* [ScF(H<sub>2</sub>O)<sub>5</sub>]2+ cation in aqueous media, octahedral, S = 0: B3LYP-D4/C-PCM with no outer waters bond length d(Sc-F) 1.888 Å, shortest Sc–O(aqua) bond length 2.142 Å, longest Sc–O(H2O) bond 2.192 Å